Simulation summary

Ca4CuNi in Pmn21 / BEEF-vdW / N(E) within ~0.4 eV of E_F: 0.760 states/eV per atom
Ge7C5 in Cm, substitutional Mn impurity at the Ge site (site 5 of 7), 1 of 21 replaced / LDA / N(E) within ~0.4 eV of E_F: 0.200 states/eV per atom / spin polarization around the Fermi energy: -2.96 % / M_tot per cell: 3.425 μB / maximum local spin moment: 3.434 μB